DFT results

ordered InP0.25Sb0.75 (R3m)
functional: r2SCAN
remark: without LO-TO splitting
highest Γ-point phonon frequency: 297 cm^-1

Nb2SiSb3 (P-4m2)
functional: PBEsol
electron-phonon resistivity at 300 K: 53 μΩ-cm

Sn2Ge4SiC (Fmm2), +2.4% uniaxial strain along [001]
functional: r2SCAN
cell volume per atom: 22 Å3/atom

Ti2Ta2N3 (I4/mmm)
functional: PBEsol+DMFT
largest persistent d-electron local moment in the paramagnet: 0.074 Bohr magnetons
max. d-shell μ_inst: 1.466 Bohr magnetons
quasiparticle mass enhancement 1/Z: 1.099